C12H18MoN6O3 (space group R-3) by r2SCAN+rVV10 shifted to the HSE06 gap -> static refractive index n(0) 1.79, optical dielectric constant 3.21, n(589 nm) 1.83, double refraction at long wavelengths 0.095, birefringence at 589 nm 0.106, reciprocal dispersive power 30
MgRuRhSi (space group F4̄3m, cubic) by r²SCAN -> density of states at the Fermi level 0.26 per eV per atom